DFT results

Crystal; Case; Theory; Result
gaseous As(CF3)2⁺; singlet, rearranged, cation of: bis(trifluoromethyl)arsenic; ωB97X-D3(BJ); shortest As-C distance 2.050 Å
gaseous AsMe2(CF3); -; PBE0-D3(BJ); "shortest As-C distance (centre to ligand) 1.958 Å; longest As-C distance (centre to ligand) 2.007 Å; intrinsic atomic orbital charge on the central As 0.53 e; Bader charge on the central As 0.94 e"